Computed values

At the DFT (r2SCAN) level, Sm2MoSiO8 [I-4, no. 82] shows a static ε_r of 15.

At the r2SCAN+rVV10 level, wurtzite-stannite Cu2CdGeS4 [Pmn21, no. 31] shows a static ε_r of 10.

According to DFT (r2SCAN), SrCdAsH [P3m1, no. 156] has a static ε_r of 18.

According to DFT (r2SCAN), thortveitite (Sc2Si2O7) [C2/m, no. 12] has a static ε_r of 10.

At the r2SCAN+rVV10 level, cinnabar-type HgO shows a static ε_r of 11. In the lab, HgO (yellow, Pnma) shows a static permittivity of 9.4 (298 K, at 100 kHz).

According to r2SCAN+rVV10, B1 LiCl has a static ε_r of 11. As measured, it has a static permittivity of 12 (table mostly at 300 K).

According to r2SCAN+rVV10, Be2SnF6 [C2, no. 5] has a static ε_r of 6.

According to DFT (r2SCAN), Mg3In2N4 [P-3m1, no. 164] has a static ε_r of 22.

At the r2SCAN+rVV10 level, TlLuW2O8 [P-3m1, no. 164] shows a static ε_r of 9.

At the r2SCAN+rVV10 level, CaZr(BO3)2 [R-3, no. 148] shows a static ε_r of 11.

At the DFT (PBEsol) level, BaAc2BeO5 [I4/mcm, no. 140] shows a static ε_r of 28.

At the DFT (r2SCAN) level, LiInSe2 [Pna21, no. 33] shows a static ε_r of 8. In the lab, it shows a static permittivity of 8.5 (orthorhombic).

At the DFT (r2SCAN) level, Tl2BaSnSe4 [I-42m, no. 121] shows a static ε_r of 21.

According to DFT (r2SCAN), GaPO4 [Cc] has a static ε_r of 5. As measured, GaPO4 (alpha-quartz type, P3121) has a static permittivity of 6.1 (single crystal, in the basal plane, 298 K, unclamped, at 1 kHz).

At the DFT (r2SCAN) level, TlCuS [P4/nmm, no. 129] shows a static ε_r of 42.

At the DFT (r2SCAN) level, ThP2O7 [P212121, no. 19] shows a static ε_r of 7.

At the r2SCAN+rVV10 level, PbIBr [Pnma] shows a static ε_r of 38.

At the r2SCAN+rVV10 level, α-As2Se3 shows a static ε_r of 12. As measured, As2Se3 (amorphous) has a static permittivity of 9.

According to DFT (r2SCAN), Sr2YVO6 [P21/c, no. 14] has a static ε_r of 73.

According to DFT (PBEsol), Nd4Ti3O12 [R-3, no. 148] has a static ε_r of 57.

According to r2SCAN+rVV10, CdZnGeSe4 [I-4] has a static ε_r of 10.

According to DFT (r2SCAN), KNa2VO4 [I-42m] has a static ε_r of 7.

According to DFT (PBEsol), Sc2WO6 [P212121, no. 19] has a static ε_r of 28.

At the DFT (r2SCAN) level, Ca2TiSiO6 [P21/c, no. 14] shows a static ε_r of 32.

According to r2SCAN+rVV10, ScTeCl [C2/m, no. 12] has a static ε_r of 12.

At the r2SCAN+rVV10 level, LuY2ScCl6 [Cm, no. 8] shows a static ε_r of 10.

At the DFT (r2SCAN) level, NiGeS [Pca21, no. 29] shows a static ε_r of 33.

At the DFT (r2SCAN) level, Al2HfO5 [P2/m] shows a static ε_r of 9.

According to DFT (r2SCAN), Na3Cu3OTe2 [P31m, no. 157] has a static ε_r of 14.

According to DFT (r2SCAN), PtSe [P42/mmc] has a static ε_r of 16.

According to DFT (r2SCAN), MgZrS2 [P63/mmc, no. 194] has a static ε_r of 16.

At the hybrid DFT (HSE06) level, CaBiO2Br [P21/m] shows a static ε_r of 14.